Calculations on a neutral phosphorus-site vacancy (next to 4 B) in AlB₂P₂As (space group P2₁) (48-atom cell, chemical potentials of the pure elements) with HSE (remark: doubtful: it includes the strain energy of another functional's geometry) yield a defect formation energy of 5.21 eV. Calculations on the (100) surface of Li2TlMnBr6 (space group P-1) (5.2 Å film) with PET-OMat-S (machine-learned potential) yield a surface energy σ of 0.10 J m-2. Calculations on a neutral arsenic-site vacancy (site 3 of 4) in As₈Te₃ (space group C2/m) (simulation box of 33 atoms) with HSE03 yield an electronic density of states near the Fermi level (within about 0.4 eV) of 0.291 states/eV per atom. Calculations on PdTl₂Br₆ (space group Fm-3m) with r²SCAN yield an atomic volume of 30.3 Å3/atom. With PBEsol+SOC, we obtain for Au substituting for Si in SiO2 (space group P6322) (1 in 12) (remark: doubtful: the moment doesn't fit the electron count, so bands are partly filled on this k-mesh) a total spin moment per cell of 2.678 μ_B, a largest single-site spin moment (m_max) of 0.908 μ_B and a maximum absolute local orbital moment of 0.355 μ_B. With HSE, we obtain for IrRhIn2 (space group Fm-3m) an electronic density of states near the Fermi level (within about 0.2 eV) of 0.423 states/eV per atom and a Fermi-surface average of vF of 4.835 10⁵ m/s. Calculations on a 2D sheet of Mg₂VBr₆ (space group C2/m) (2 monolayers) with HSE06+D3(BJ) yield a largest single-site spin moment (m_max) of 2.679 μ_B. With r²SCAN, we obtain for LiNbO3-type LiReO₃ (11-20) (d_slab = 10.1 Å) a surface energy σ of 1.27 J m-2.